Simulation summary

r2SCAN run on lithium tantalum oxide Li7TaO6 in R3 finished: ΔHf = -2.4 eV atom⁻¹